Calculations on Na3NiO3 in Pc, No. 7 with r2SCAN meta-GGA yield a cell volume per atom of 13.6 Å³/atom.

Calculations on Zr2N2Te in P63/mmc, No. 194 with HSE06 hybrid DFT yield a calculated VBM–CBM gap of 0.00 eV.

Calculations on MgFeF6 in C2, No. 5 with r²SCAN+U (remark: the magnetic order is undecided) yield a highest magnetic moment on any atom of 3.29 μ_B, a saturation magnetisation μ_0M_s of 0.00 T and a ferromagnetic stabilization energy relative to the lowest competing magnetic order of -1 meV per magnetic atom.

With r2SCAN meta-GGA, we obtain for B33 HfPt in Cmcm a volumetric mass density of 16.63 g/cm3, a decomposition energy (negative if stable) of -158 meV/atom, an atomisation energy per atom of 7.24 eV/atom and a density of states at the Fermi energy of 0.40 per eV per atom.

Calculations on CuCrZr2Se4 in P-3m1, No. 164 with r²SCAN+rVV10 yield a volumetric mass density of 6.63 g/cm3, a decomposition energy (negative if stable) of 144 meV/atom, an atomisation energy per atom of 4.87 eV/atom and a density of states at the Fermi energy of 0.29 per eV per atom.

Calculations on BiPtSe in P-3m1, No. 164 with r²SCAN+rVV10 yield a volumetric mass density of 10.38 g/cm3, a decomposition energy (negative if stable) of 180 meV/atom, an atomisation energy per atom of 4.00 eV/atom and a density of states at the Fermi energy of 0.47 per eV per atom.

Calculations on CsGa25Ge23Te24 in R3, No. 146 with r²SCAN+rVV10 yield a bulk modulus B of 15 GPa.

With DFT (PBE), we obtain for antiperovskite Fe3NiN a cell volume per atom of 10.7 Å³/atom.